Computed values

Formula  Symmetry  Theory  Result
Ca4Tl3Sn  P4/mmm  r²SCAN+rVV10 with HSE06's edges  electron barrier height Φe of the Schottky contact to GaN(10−10), calculated with r2SCAN+rVV10 and HSE06 band-edge positions 1.42 eV; Schottky barrier EF − EV at the junction with GaN(10−10) (r2SCAN+rVV10, HSE06-corrected band edges) 1.83 eV
BaHfN2 (001) on top of RbLaSe2 (10-14)  -  r²SCAN+rVV10 with HSE06 band edges  valence band offset (BaHfN2 relative to RbLaSe2) 1.13 eV; conduction band offset (BaHfN2 relative to RbLaSe2) 0.404 eV